crystal	symmetry	system	functional	result	lab value
Sc4Te5	P63/mmc	NSP calculation	r²SCAN+rVV10	average volume per atom 28.0 Å³/atom	-
AlPO4	Cc	-	DD-r²SCANH	theoretical energy band gap 10.39 eV	AlPO4 (phase not stated): optical gap = 8.1 eV
Tl2TeO6	P2/c	-	r²SCAN+rVV10	enthalpy of formation -0.97 eV/atom	-
LiGa2AsSe2	I-4m2	-	r2SCAN	compression modulus 48 GPa	-